Calculated properties

r2SCAN run on a regular Si-Si bond with added 2 F near the interface of SiO2 on relaxed Si0.25Ge0.75(001), 0.7 Å into the Si0.25Ge0.75 from interface 2 (remark: one site in one model; one charge is only metastable; the same calculation in HSE06 missed its lab check) finished: energy of the +2/0 transition level relative to the valence-band edge of Si0.25Ge0.75 = -0.90 eV